At the GGA-PBEsol level, SrCdTi2N4 (P4mm) (remark: doubtful: the gap is so narrow that the bands may be inverted) shows an electron effective mass m* of 0.37 m_0.

According to GGA-PBEsol, CuInSi2O6 (R3) (remark: doubtful: the gap is so narrow that the bands may be inverted) has an electron effective mass m* of 0.36 m_0.